| crystal | space group | case | theory | hole mass (harmonic mean over directions) [m_e] | energy relative to the unstrained cell [meV/atom] | uniaxial stress, positive in tension [GPa] |
|---|---|---|---|---|---|---|
| W2MoS4Te2 | Cm | +1% uniaxial strain along [010] | rev-vdW-DF2 | 0.876 | 1.055 | 1.729 |